First-principles data

Within optB88-vdW//r2SCAN+rVV10, the reaction O-H* + TiCl4 → O-TiCl3* + HCl at a full inhibitor layer of bis(dimethylamino)dimethylsilane (bound by SiMe2(NMe2)2 + H* → SiC4H12N* + C2H7N; 2.1 per nm²) on amorphous SiO₂ with 4.1 OH/nm² (1.45 nm² cell) (remark: not checked against measurements; one patch of a glass that a learned potential made; the slab has a lower form) is found to have a transition-state energy (relative to the separated reactants) of -0.10 eV, an activation barrier (from the adsorbed state) of 0.54 eV, a reaction energy (from the separated reactants to the adsorbed products) of -0.33 eV and a reaction energy (from the separated reactants to the separated products) of -0.19 eV.
An O atom (bonded to 2 Ga and 1 Zn; 3.84 Å from the defect) at an O vacancy holding two H (charge +2; as one H on metal and a hydroxyl; the missing O was bonded to 2 Ga and 1 Zn; nearest metals Ga at 1.8 Å, Ga at 1.9 Å, Zn at 2.5 Å, Zn at 3.9 Å and Ga at 3.9 Å) in amorphous InGaZnO₄ was studied in r2SCAN (remark: not checked against measurements; a learned potential made the glass; without the cell's charged background, about 0.2 eV higher per unit of positive charge; with the core hole its sign may differ), where its initial-state O 1s binding-energy shift (relative to its element's mean in the defect-free film) equals 0.39 eV and its initial-state O 1s binding-energy shift (relative to the same atom without the defect) equals -0.30 eV.